Calculated properties

Calculations on Li₂AgVO₃ [P4₂/mnm, #136] with DFT (r2SCAN) yield a largest single-site spin moment (m_max) of 1.330 Bohr magnetons.